## orthorhombic indium tantalate in #30
r2SCAN shifted to the HSE06 gap results
direct-transition absorption onset at α = 1 × 10⁴ cm⁻¹: 5.32 eV
theoretical blueshift of the absorption onset from the bandgap: 0.24 eV
direct-transition absorption onset at α = 10 × 10⁴ cm⁻¹: 5.67 eV
α_dir(589 nm): 0.00 per μm
η_max of an ideal 0.5 μm thick solar cell (direct transitions only): 0.0 %

## monoclinic Mg₃Al₁₄O₂₄ in #8
r2SCAN shifted to the HSE06 gap results
direct-transition absorption onset at α = 1 × 10⁴ cm⁻¹: 7.04 eV
theoretical blueshift of the absorption onset from the bandgap: 0.61 eV
direct-transition absorption onset at α = 10 × 10⁴ cm⁻¹: 7.89 eV
α_dir(589 nm): 0.00 per μm
η_max of an ideal 0.5 μm thick solar cell (direct transitions only): 0.0 %

## hexagonal CsRbY₂Se₄ in #187
r2SCAN+rVV10 shifted to the HSE06 gap results
direct-transition absorption onset at α = 1 × 10⁴ cm⁻¹: 3.55 eV
theoretical blueshift of the absorption onset from the bandgap: 0.80 eV
direct-transition absorption onset at α = 10 × 10⁴ cm⁻¹: 3.63 eV
α_dir(589 nm): 0.00 per μm
η_max of an ideal 0.5 μm thick solar cell (direct transitions only): 0.8 %

## EuInGe2O7 in C2
r2SCAN shifted to the HSE06 gap results
direct-transition absorption onset at α = 1 × 10⁴ cm⁻¹: 3.57 eV
theoretical blueshift of the absorption onset from the bandgap: 0.01 eV
direct-transition absorption onset at α = 10 × 10⁴ cm⁻¹: 4.33 eV
α_dir(589 nm): 0.00 per μm
η_max of an ideal 0.5 μm thick solar cell (direct transitions only): 0.9 %

## trigonal SrCa₂FeH₈ in #164
r2SCAN shifted to the HSE06 gap results
direct-transition absorption onset at α = 1 × 10⁴ cm⁻¹: 4.33 eV
theoretical blueshift of the absorption onset from the bandgap: 0.94 eV
direct-transition absorption onset at α = 10 × 10⁴ cm⁻¹: 5.45 eV
α_dir(589 nm): 0.00 per μm
η_max of an ideal 0.5 μm thick solar cell (direct transitions only): 0.0 %

## monoclinic Ca₃Sc₂NpN₆ in #12
r2SCAN shifted to the HSE06 gap results
direct-transition absorption onset at α = 1 × 10⁴ cm⁻¹: 2.87 eV
theoretical blueshift of the absorption onset from the bandgap: 0.13 eV
direct-transition absorption onset at α = 10 × 10⁴ cm⁻¹: 3.33 eV
α_dir(589 nm): 0.00 per μm
η_max of an ideal 0.5 μm thick solar cell (direct transitions only): 5.5 %

## trigonal thallium nitrite in #152
r2SCAN shifted to the HSE06 gap results
direct-transition absorption onset at α = 1 × 10⁴ cm⁻¹: 3.06 eV
theoretical blueshift of the absorption onset from the bandgap: 0.09 eV
direct-transition absorption onset at α = 10 × 10⁴ cm⁻¹: 3.74 eV
α_dir(589 nm): 0.00 per μm
η_max of an ideal 0.5 μm thick solar cell (direct transitions only): 3.7 %

## orthorhombic TeS₇Br₂ in #62
r2SCAN+rVV10 shifted to the HSE06 gap results
direct-transition absorption onset at α = 1 × 10⁴ cm⁻¹: 2.94 eV
theoretical blueshift of the absorption onset from the bandgap: 0.01 eV
direct-transition absorption onset at α = 10 × 10⁴ cm⁻¹: 3.16 eV
α_dir(589 nm): 0.00 per μm
η_max of an ideal 0.5 μm thick solar cell (direct transitions only): 5.2 %